Calculations on GeNBr in Pca2_1, No. 29 with r2SCAN+D4 yield a calculated density of 4.35 g/cm³ and an E_compound − E_competing phases of 4 meV/atom.